- diamond (C), sulfur–boron defect pair (S_{C}–B_{C}), charge -1, atom: B with 3 C at 1.55 to 1.57 Å and 1 S at 1.75 Å, part of the defect: r2SCAN ΔSCF (remark: such values missed their lab check, which had only other elements; one k-point can split like atoms by about 0.3 eV) B 1s core-level binding energy shift relative to substitutional B on the C site in charge state -1 0.79 eV, initial-state B 1s binding-energy shift with respect to the B_C defect with charge -1 0.88 eV, core-hole screening contribution to the B 1s binding-energy shift with respect to substitutional B_C with charge -1 -0.09 eV
- Ge-I, antimony–boron defect pair (Sb_{Ge}–B_{Ge}), at the measured lattice, charge 0, atom: B with 3 Ge at 2.14 Å and 1 Sb at 2.33 Å, part of the defect: HSE06 ΔSCF on r2SCAN geometries (remark: such values missed their lab check, which had only other elements; one k-point can split like atoms by about 0.3 eV) B 1s core-level binding energy shift relative to substitutional B on the Ge site in charge state -1 0.46 eV
- bare Cu2O(111), B atom (in B2H6; bonded to 3 H, and to O of the surface) of reacted B2H6 (rearranged), coverage 0.81 per nm²: r2SCAN ΔSCF on r2SCAN+rVV10 geometries (remark: not checked against measurements; another termination may be more stable; the surface is metastable, as it has a lower form; includes a rearrangement of the slab; other products may be lower; less sure, as electrons probably drifted into a level that the hole pulls down) chemical shift ΔE_b of the boron 1s binding energy relative to boron bonded to 4 hydrogen atoms and to boron in B2H6 vapour -1.73 eV, ΔBE_final-state(B 1s) vs. B bonded to 4 H and B in B2H6(g) -2.20 eV
- bare Ta(110) surface, B atom (in B2H4; bonded to 2 H and B, and to 3 Ta of the surface; one of 2 alike) of reacted B2H6 (split into 2 × BH2 (on Ta) and 2 × H (on Ta)), surface coverage 0.81 nm⁻²: PBEsol ΔSCF on r2SCAN+rVV10 geometries (remark: not checked against measurements; other products may be lower) vacuum-referenced B 1s binding-energy shift (work function of the adsorbate-free surface added) vs. gas-phase B2H6 (B bonded to 4 H and B) -4.02 eV
- h-BN (P63/mmc), C on N's site next to O on N's site, at the measured lattice, charge 0, atom: B with 1 C at 1.43 Å, 1 N at 1.43 Å and 1 O at 1.54 Å, 1.4 Å from the defect: HSE06 ΔSCF on r2SCAN geometries (remark: such values missed their lab check, which had only other elements) binding-energy shift of the B 1s photoemission peak from its position in the defect-free material -0.65 eV
- hydroxylated (0001) surface of wurtzite ZnO with 5.6 bridging OH groups per nm², B atom (in B2H6; bonded to 4 H) of reacted B2H6 (rearranged), surface coverage 0.92 nm⁻²: r2SCAN ΔSCF on r2SCAN+rVV10 geometries (remark: not checked against measurements; the slab has an unscreened polarization field; other products may be lower) chemical shift ΔE_b of the boron 1s binding energy relative to boron bonded to 4 hydrogen atoms and to boron in B2H6 vapour -4.83 eV, initial-state contribution to the B 1s core-level shift relative to B bonded to 4 H and B in gas-phase B2H6 -2.72 eV, ΔBE_final-state(B 1s) vs. B bonded to 4 H and B in B2H6(g) -2.11 eV
- 4H-SiC, scandium–boron defect pair (Sc_{Si}–B_{C}), 4H polytype, charge 0, on the C site with 4 Si at 1.88 to 1.90 Å and the Si site with 4 C at 1.88 to 1.89 Å, atom: B with 3 Si at 1.91 to 1.96 Å and 1 Sc at 2.22 Å, part of the defect: r2SCAN ΔSCF (remark: such values missed their lab check, which had only other elements; less sure, as charge may have moved towards the hole) B 1s core-level binding energy shift relative to substitutional B on the Si site in charge state -1 -1.44 eV, core-hole screening contribution to the B 1s binding-energy shift with respect to substitutional B_Si with charge -1 -0.93 eV
- zinc-blende SiGe, antimony–boron defect pair (Sb_{Si}–B_{Ge}), an ordered alloy, charge 0, atom: B with 3 Si at 2.08 Å and 1 Sb at 2.33 Å, part of the defect: PBEsol ΔSCF on r2SCAN geometries (remark: such values missed their lab check, which had only other elements; one k-point can split like atoms by about 0.3 eV) B 1s core-level binding energy shift relative to substitutional B on the Ge site in charge state -1 0.58 eV
- clean c-TaN(100) with a distorted structure, B atom (bonded to 3 F, and to N of the surface) of intact adsorbed BF3, surface coverage 0.65 nm⁻²: RPBE ΔSCF on r2SCAN+rVV10 geometries (remark: not checked against measurements; the thin slab distorts; the surface is metastable, as it has a lower form; the slab is probably too thin, so it may be 0.4 eV off) E_B(B 1s) + Φ(adsorbate-free surface) − E_B(B 1s of B bonded to 3 F in gas-phase BF3) -5.18 eV
- cubic BAs, bismuth replacing boron (Bi_{B}), charge 0, atom: B with 4 As at 2.04 to 2.08 Å, 3.6 Å from the defect: r2SCAN ΔSCF (remark: such values missed their lab check, which had only other elements; one k-point can split like atoms by about 0.3 eV) binding-energy shift of the B 1s photoemission peak from its position in the defect-free material 0.14 eV, initial-state B 1s binding-energy shift with respect to the pristine crystal 0.17 eV, screening contribution to the B 1s binding-energy shift with respect to the pristine crystal -0.03 eV
- wurtzite BeO (No. 186), fluorine–boron defect pair (F_{O}–B_{Be}), charge -2, atom: B with 1 O at 1.46 Å and 4 Be at 1.90 to 2.02 Å, part of the defect: PBEsol ΔSCF on r2SCAN geometries (remark: such values missed their lab check, which had only other elements) B 1s core-level binding energy shift relative to substitutional B on the Be site in charge state +1 -7.05 eV
- gaseous diborane (B2H6), B atom (bonded to 4 H and B; one of 2 alike), in the isolated-molecule limit: all-electron r2SCAN ΔSCF on r2SCAN+rVV10 geometries ΔE_B(B 1s) relative to B bound to 3 Cl in BCl3(g) -3.18 eV
- ZB GaAs, copper–boron defect pair (Cu_{Ga}–B_{Ga}), charge 0, atom: B with 4 As at 2.13 to 2.18 Å, part of the defect: HSE06 ΔSCF on r2SCAN geometries (remark: such values missed their lab check, which had only other elements; the ground state's spin is unsure; one k-point can split like atoms by about 0.3 eV; less sure, as charge may have moved towards the hole) B 1s core-level binding energy shift relative to substitutional B on the Ga site in charge state 0 -0.21 eV